Au₄SnBi [F4̄3m, no. 216]
functional: r2SCAN
atomic volume: 21 Å^3/atom

K₃NaCe₃S₈ [R3̄m, no. 166]
functional: r2SCAN+rVV10
atomic volume: 28 Å^3/atom

Sr2La3Co4FeO15 [R3m]
functional: r2SCAN+U
atomic volume: 11 Å^3/atom

Rb₂NaNpSe₄ [P2/m, no. 10]
functional: r2SCAN+rVV10
atomic volume: 31 Å^3/atom

Ti₄Co₃Ir [R3̄m, no. 166]
functional: r2SCAN
atomic volume: 14 Å^3/atom

Ba₄RhO₆ [R3̄c, no. 167]
functional: r2SCAN
atomic volume: 17 Å^3/atom

C₁₅H₇BBr₄F₂N₂ [C2/c, no. 15]
functional: r2SCAN+rVV10
atomic volume: 13 Å^3/atom

LaAgAl₃ [I4mm, no. 107]
functional: r2SCAN
atomic volume: 21 Å^3/atom

Si₂H₂S₃ [P4̄2₁c, no. 114]
functional: r2SCAN+rVV10
atomic volume: 18 Å^3/atom

Rh3Pt5 [I-4m2]
functional: r2SCAN
atomic volume: 15 Å^3/atom

BaCeCuSe₃ [Cmcm, no. 63]
functional: r2SCAN+rVV10
atomic volume: 27 Å^3/atom

VRuP [Pnma, no. 62]
functional: r2SCAN
atomic volume: 13 Å^3/atom

Ni₂Pd [Immm, no. 71]
functional: r2SCAN
atomic volume: 12 Å^3/atom

CaPd₃Si₂ [C2/m, no. 12]
functional: r2SCAN
atomic volume: 17 Å^3/atom

C₂₆H₂₄CdF₂N₈O₁₀ [P1̄, no. 2]
functional: r2SCAN+rVV10
atomic volume: 10 Å^3/atom

La₂FeRu₂ [Immm, no. 71]
functional: r2SCAN
atomic volume: 21 Å^3/atom

PuBrF6 [C2/m]
functional: r2SCAN+rVV10
atomic volume: 17 Å^3/atom

BaPdIn₂Si [I4mm, no. 107]
functional: r2SCAN
atomic volume: 24 Å^3/atom

AcPdSbH [P3m1]
functional: r2SCAN
atomic volume: 21 Å^3/atom

Zr₂Ni₃Ga [P6₃/mmc, no. 194]
functional: r2SCAN
atomic volume: 14 Å^3/atom

CaMgPtGa [Cmc2₁, no. 36]
functional: r2SCAN
atomic volume: 21 Å^3/atom

KAlSn₂F₈ [P1̄, no. 2]
functional: r2SCAN
atomic volume: 16 Å^3/atom

KCaHF₂ [P4/mmm, no. 123]
functional: r2SCAN
atomic volume: 17 Å^3/atom

SrCaGe₂O₆ [C2/c, no. 15]
functional: r2SCAN
atomic volume: 14 Å^3/atom